Simulation summary

B1 YSe | r2SCAN | enthalpy of formation: -2.01 eV/atom
TaVO4 (P2/c), (111) surface, ending in O over O and O, from the bulk band edges | r²SCAN+U | electron affinity (EA): 4.24 eV
Ca4GeN4 (No. 14), Al-for-Ge substitution (Al_Ge), in the growth that favours it most | r²SCAN with HSE06 band edges | formation energy E_f of the defect with charge +3 for a Fermi level at the top of the valence band: 0.29 eV | formation energy E_f of the defect with charge +2 for a Fermi level at the top of the valence band: 0.19 eV | formation energy E_f of the defect with charge 0 for a Fermi level at the top of the valence band: 1.04 eV | formation energy E_f of the defect with charge -1 for a Fermi level at the top of the valence band: 1.90 eV
Au2TiAl (Fm-3m), (111) surface, ending in Al over Au | r2SCAN | electron work function: 4.57 eV